polar Pca2₁ HfO2 containing Gd on 6.25% of cation sites together with compensating O-site vacancies on 1.56% of O sites, (111) film at 0% biaxial strain, one quasi-random Hf30Gd2O63 cell, single domain, axis 1 the long one and 3 along the polarization as counted from fluorite
functional: DFT (LDA)
remark: not checked against measurements
elastic modulus C11: 403 GPa
elastic modulus C22: 396 GPa
elastic modulus C33: 387 GPa
elastic modulus C23: 135 GPa
elastic modulus C13: 132 GPa
elastic modulus C12: 165 GPa

wurtzite Al0.67Sc0.33N with Ga on 16.7% of the cation sites, (0001) film at +3% biaxial strain, one quasi-random Al24Sc16Ga8N48 cell, single domain
functional: DFT-r2SCAN
remark: not checked against measurements
elastic modulus C11: 278 GPa
elastic modulus C12: 125 GPa
elastic modulus C13: 121 GPa
elastic modulus C33: 159 GPa
elastic modulus C44: 115 GPa

wurtzite AlN alloyed with Zn and Si at 25% and 25% of the cation sites, respectively, stress-free, one quasi-random Al24Zn12Si12N48 cell, single domain
functional: DFT-HSE06
remark: not checked against measurements
elastic modulus C11: 375 GPa
elastic modulus C12: 134 GPa
elastic modulus C13: 107 GPa
elastic modulus C33: 392 GPa
elastic modulus C44: 108 GPa

wurtzite GaN alloyed with Be and Hf at 25% and 25% of the cation sites, respectively, stress-free, one quasi-random Ga24Be12Hf12N48 cell, single domain
functional: DFT-HSE06
remark: not checked against measurements
elastic modulus C11: 254 GPa
elastic modulus C12: 123 GPa
elastic modulus C13: 113 GPa
elastic modulus C33: 251 GPa
elastic modulus C44: 90 GPa

wurtzite AlN with Sc on 50% of the cation sites, with the dopants confined to every second basal plane, stress-free, Al24Sc24N48 cell, single domain
functional: DFT (LDA)
elastic modulus C11: 283 GPa
elastic modulus C12: 137 GPa
elastic modulus C13: 143 GPa
elastic modulus C33: 168 GPa
elastic modulus C44: 79 GPa

wurtzite Al0.75Sc0.25N doped with O (12.5% of anion sites), charge-compensated by cation vacancies (4.17% of cation sites), stress-free, one quasi-random Al34Sc12N42O6 cell, single domain
functional: DFT-r2SCAN
remark: not checked against measurements
elastic modulus C11: 305 GPa
elastic modulus C12: 138 GPa
elastic modulus C13: 114 GPa
elastic modulus C33: 239 GPa
elastic modulus C44: 99 GPa

polar Pca2₁ HfO2 containing Er on 6.25% of cation sites together with compensating O-site vacancies on 1.56% of O sites, (001) film at +2% biaxial strain, one quasi-random Hf30Er2O63 cell, single domain, axis 1 the long one and 3 along the polarization as counted from fluorite
functional: DFT-r2SCAN
remark: not checked against measurements
elastic modulus C11: 208 GPa
elastic modulus C22: 361 GPa
elastic modulus C33: 355 GPa
elastic modulus C23: 105 GPa
elastic modulus C13: 55 GPa
elastic modulus C12: 61 GPa

wurtzite GaN with Zn on 8.33% of the cation sites and Ti on 8.33% of the cation sites, (0001) film at 0% biaxial strain, one quasi-random Ga40Zn4Ti4N48 cell, single domain
functional: r²SCAN+rVV10
remark: not checked against measurements
elastic modulus C11: 338 GPa
elastic modulus C12: 139 GPa
elastic modulus C13: 107 GPa
elastic modulus C33: 356 GPa
elastic modulus C44: 87 GPa

polar Pca2₁ Hf0.5Zr0.5O2 containing La on 12.5% of cation sites together with compensating O-site vacancies on 3.12% of O sites, (111) film at 0% biaxial strain, one quasi-random Hf14Zr14La4O62 cell, single domain, axis 1 the long one and 3 along the polarization as counted from fluorite
functional: DFT-r2SCAN
remark: not checked against measurements
elastic modulus C11: 289 GPa
elastic modulus C22: 347 GPa
elastic modulus C33: 362 GPa
elastic modulus C23: 131 GPa
elastic modulus C13: 114 GPa
elastic modulus C12: 114 GPa

wurtzite AlN alloyed with B and Y at 16.7% and 16.7% of the cation sites, respectively, stress-free, one quasi-random Al32B8Y8N48 cell, single domain
functional: DFT-HSE06
remark: not checked against measurements
elastic modulus C11: 253 GPa
elastic modulus C12: 110 GPa
elastic modulus C13: 112 GPa
elastic modulus C33: 283 GPa
elastic modulus C44: 99 GPa

wurtzite AlN containing 8.33 at.% lanthanum relative to total cations, (0001) film at +3% biaxial strain, one quasi-random Al44La4N48 cell, single domain
functional: r²SCAN+rVV10
remark: not checked against measurements
elastic modulus C11: 293 GPa
elastic modulus C12: 99 GPa
elastic modulus C13: 103 GPa
elastic modulus C33: 267 GPa
elastic modulus C44: 108 GPa

wurtzite ZnO containing 8.33 at.% beryllium relative to total cations, (0001) film at -3% biaxial strain, one quasi-random Zn44Be4O48 cell, single domain
functional: DFT-PBEsol
remark: not checked against measurements
elastic modulus C11: 219 GPa
elastic modulus C12: 136 GPa
elastic modulus C13: 124 GPa
elastic modulus C33: 286 GPa
elastic modulus C44: 34 GPa

wurtzite Al0.67Sc0.33N containing 16.7 at.% yttrium relative to total cations, (0001) film at +3% biaxial strain, one quasi-random Al24Sc16Y8N48 cell, single domain
functional: r²SCAN+rVV10
remark: not checked against measurements
elastic modulus C11: 237 GPa
elastic modulus C12: 136 GPa
elastic modulus C13: 122 GPa
elastic modulus C33: 135 GPa
elastic modulus C44: 117 GPa

polar Pca2₁ ZrO2 containing Y on 6.25% of cation sites together with compensating O-site vacancies on 1.56% of O sites, (111) film at -2% biaxial strain, one quasi-random Zr30Y2O63 cell, single domain, axis 1 the long one and 3 along the polarization as counted from fluorite
functional: DFT (LDA)
remark: not checked against measurements
elastic modulus C11: 411 GPa
elastic modulus C22: 393 GPa
elastic modulus C33: 373 GPa
elastic modulus C23: 140 GPa
elastic modulus C13: 157 GPa
elastic modulus C12: 192 GPa

wurtzite GaN in which Be replaces 4.17% of the cations and O replaces 4.17% of the anions, stress-free, one quasi-random Ga46Be2N46O2 cell, single domain
functional: r²SCAN+rVV10
remark: not checked against measurements
elastic modulus C11: 344 GPa
elastic modulus C12: 125 GPa
elastic modulus C13: 94 GPa
elastic modulus C33: 399 GPa
elastic modulus C44: 94 GPa

wurtzite Al0.67Sc0.33N containing 4.17 at.% lanthanum relative to total cations, stress-free, one quasi-random Al30Sc16La2N48 cell, single domain
functional: DFT-PBEsol
remark: not checked against measurements
elastic modulus C11: 271 GPa
elastic modulus C12: 142 GPa
elastic modulus C13: 126 GPa
elastic modulus C33: 184 GPa
elastic modulus C44: 87 GPa